{"compound": "amorphous HfO2 with 6.7 OH groups/nm²", "system": "surface Hf atom (bonded to 7 O; 2.6 Å below the adsorbate-free surface's top heavy atom) beside intact adsorbed Sn(NMe2)4, surface coverage 0.84 nm⁻²", "method": "HSE06 ΔSCF on r2SCAN+rVV10 geometries", "remark": "its lab check passed, but had no case like this; one small patch, and a learned potential made the glass; at best metastable, as a reacted form is lower; a bond of the surface opens; less sure for a transition metal in a compound", "ΔE_B(Hf 4f7/2) relative to the substrate line [eV]": 0.63}
{"compound": "α-cristobalite SiO2(101) with 4.9 single silanols per nm²", "system": "Hf atom (in C8H21HfO4; bonded to 4 O, and to 2 O of the surface) of reacted Hf(OEt)4 (turned into C8H21HfO4 (with H from the slab, on O)), coverage 0.61 per nm²", "method": "PBEsol ΔSCF on r2SCAN+rVV10 geometries", "remark": "not checked against measurements; other products may be lower; less sure for a transition metal in a compound", "core-level Hf 4f7/2 binding-energy shift (relative to Hf bonded to 4 O in gaseous Hf(OEt)4) [eV]": -0.01}